First-principles data

Formula & System & Functional & Remark & ¹⁷O quadrupole coupling constant (C_Q) [MHz] \\
\hline
low-density a-InGaZnO$_4$ model with ρ = 4.75 g·cm⁻³ & O atom (bonded to 1 Ga and 2 Zn; to 1 In, 1 Ga and 2 Zn without the defect; 2.28 Å from the defect) at interstitial H (charge -1; as a hydroxyl; nearest metals Ga at 2.5 Å, Zn at 2.5 Å, Ga at 2.9 Å, Zn at 2.9 Å and Zn at 3.2 Å) & HSE06 on r²SCAN geometries & such values missed their lab check; a learned potential made the glass; metals trap two of the electrons, and in HSE06 such forms are almost never as stable as charge +1; includes a lasting rearrangement of the glass & 4.75 \\